Computed values

Crystal, System, Method, Remark, Mean O-Ga ICOHP for added O bonded to 3 Ga [eV], Average O–Ga ICOBI of added O atoms coordinated to 3 Ga
"initially bare GaN(10-10), after replacing 2 N by 3 O at 2.0 places per nm²", 0.99 nm² cell, r2SCAN+rVV10, from a provisional projection, -5.50, 0.58